First-principles data

compound  symmetry  case  functional  cubic-to-harmonic force ratio in percent at classical thermal displacements  percentage contribution of four-phonon processes to the scattering of heat-carrying phonons  100 × κ_C/(κ_P + κ_C)
tetragonal CoCrCuO₄  P4₁22  at T = 300 K  r2SCAN+U  14  10  9